DFT results

Crystal	Space group	Case	Functional	Nearest-neighbor distance of H in bulk, q = +1 [Å]	Löwdin atomic charge on H in the bulk (q = +1) [e]
InP	F4̄3m, #216	interstitial H at the full screw dislocation core, Burgers vector 1/2⟨110⟩, line along ⟨110⟩, core structure: glide set, reconstructed with a double period, one defect per 16.7 Å of line	r²SCAN	1.42	-0.02